Crystal & System & Method & Remark & Result \\
\hline
the reaction CH3CH2CH2CH2* → CH3CH2CH2CH* + H* on Rh(111) & - & RPBE//rev-vdW-DF2 & not checked against measurements & ΔE_r (each adsorbed species calculated separately) -0.30 eV \\
gaseous TeH(NEtMe) & name: (ethylmethylamido)hydridotellurium & ωB97M-V//ωB97X-D3(BJ) & the ion is at best metastable & energy of the relaxed cation relative to the cation at the neutral geometry -0.90 eV \\